{"compound": "Y₃Ru₂Au", "space_group": "P4/mmm, No. 123", "system": "+1.5% [100] uniaxial strain", "method": "r2SCAN-L", "mean density of states in a window of roughly ±0.2 eV centred on EF [states/eV per atom]": 0.548, "strain energy [meV per atom]": 1.913, "uniaxial stress (+ tensile, − compressive) [GPa]": 1.810}